{"formula": "Ag2KRbTe2", "sg": "No. 164", "xc": "PET-MAD-S 1.6 (machine-learned potential)", "bulk modulus B [GPa]": 27}
{"formula": "Nb2FeIr3", "sg": "Cmmm", "xc": "TM", "remark": "doubtful: it includes the strain energy of another functional's geometry", "ΔE_f [eV/atom]": -0.45}
{"formula": "Ga2Cu3Sb", "sg": "No. 123", "xc": "OFR2", "D(E) averaged from about 0.2 eV below to about 0.2 eV above E_F [states/eV per atom]": 0.401}
{"formula": "Zn2PbSrO2S2", "sg": "No. 156", "case": "+1.2% uniaxial strain along [11-20]", "xc": "HSE06", "calculated bandgap energy [eV]": 3.30}
{"formula": "IrCo2NiSi4", "sg": "Pmmm", "xc": "r²SCAN", "atomic volume [Å3/atom]": 11.3}
{"formula": "Li6AsBi", "sg": "No. 187", "xc": "PBEsol", "bulk modulus B [GPa]": 31}
{"formula": "Al2SnNi4Y", "sg": "No. 166", "xc": "HSE06", "ΔE_f [eV/atom]": -0.46}
{"formula": "CuCoAlIr", "sg": "No. 156", "xc": "LDA", "ΔE_f [eV/atom]": -0.09}
{"formula": "AgCu2Au", "sg": "No. 123", "xc": "PET-OMat-S (machine-learned potential)", "atomic volume [Å3/atom]": 14.8}
{"formula": "cobalt iodide (CoI2)", "case": "isolated sheet, on the lattice of CdI2", "xc": "HSE06", "CBM depth below vacuum [eV]": 3.96}
{"formula": "AuCs5O2Te", "sg": "No. 123", "xc": "PBEsol", "remark": "doubtful", "mean electronic dielectric constant ε_∞": 3.822, "direction-averaged n(0)": 1.955}
{"formula": "Al4CuCo3", "sg": "No. 156", "xc": "v2-sregTM", "D(E) averaged from about 0.2 eV below to about 0.2 eV above E_F [states/eV per atom]": 0.576, "spin polarization near E_F [%]": -33.40, "maximum local spin moment [Bohr magnetons]": 1.654}
{"formula": "ordered Ti0.75Hf0.25C", "sg": "No. 65", "xc": "LDA", "calculated bandgap energy [eV]": 0.00}
{"formula": "InCuCa2O3S", "sg": "No. 129", "case": "on the lattice of Sr2CuInO3S", "xc": "PBEsol", "strong-absorption onset (α = 10 μm⁻¹) [eV]": 2.478, "reflectivity at 589 nm [%]": 20.28, "refractive index n (λ = 589 nm)": 2.593, "k (589 nm)": 0.318, "refractive index n (λ = 193 nm)": 1.827, "k (193 nm)": 1.610}
{"formula": "AlIn3NP3", "sg": "No. 156", "xc": "GFN1-xTB (tight binding)", "atomic volume [Å3/atom]": 22.9}
{"formula": "hafnium germanate (HfGeO4)", "sg": "No. 59", "case": "on the lattice of HfTiO4", "xc": "r²SCAN", "remark": "doubtful", "hole effective mass (harmonic mean over directions) [m_e]": 2.104}